Computed values

| compound | method | sum of net atomic Bader charges over the adsorbate [e] | Δφ on adsorption at 1.35 nm² per adsorbate [eV] | upper end of the adsorbate's harmonic vibrational spectrum [cm-1] |
|---|---|---|---|---|
| SiH2OH adsorbed on Si-terminated Mo3Si(110) | rev-vdW-DF2 | -0.26 | -0.28 | 3718 |